First-principles data

With r²SCAN+SOC, we obtain for Nb6Al2InC3 (Cm) (remark: doubtful: it includes the strain energy of another functional's geometry) a mixing energy relative to Nb2InC and Nb2AlC in the R3m structure of 10.56 meV per atom.